First-principles data

We ran DFT-r2SCAN on Sr2YGeS5 (space group Cmc21) and found that its bulk modulus K is 46 GPa.
We ran DFT-r2SCAN on LaYNi2B2N2 (space group No. 99) and found that its bulk modulus K is 173 GPa.
We ran DFT-r2SCAN on MgCrFe2B4 (space group No. 47) and found that its bulk modulus K is 163 GPa.
We ran r²SCAN+U on BaCrSbO6 (space group No. 149) and found that its bulk modulus K is 96 GPa.